Calculated properties

C₉H₆O₇Sr in P-1, #2, p-type transport by r2SCAN+SOC (remark: The holes are so heavy that they may hop rather than move in bands, which the calculation assumes) -> maximum power factor divided by relaxation time at 300 K 6.0 ×10¹⁰ W/(m K² s), maximum power factor divided by relaxation time at 600 K 6.3 ×10¹⁰ W/(m K² s), maximum power factor divided by relaxation time at 900 K 5.5 ×10¹⁰ W/(m K² s)
Mn₂MoP₁₂ in C2/c, #15, at a temperature of 300 K by DFT (r2SCAN) -> intragrain lattice thermal conductivity along a for a grain size of 100 nm 15 W/(m K), κL ∥ b (within one 100 nm grain) 16 W/(m K), lattice thermal conductivity κL of an individual 100 nm crystallite along the c axis 13 W/(m K)